Calculated properties

- Sr2GaTcO6 (space group Fm-3m): DFT-r2SCAN cell volume per atom 11.9 A^3/atom
- orthorhombic ordered Mg₁.₅Zn₄.₅Au (space group Immm, orthorhombic): DFT-r2SCAN R at λ = 450 nm 72 %, R at λ = 550 nm 75 %, R at λ = 633 nm 76 %, R at λ = 650 nm 76 %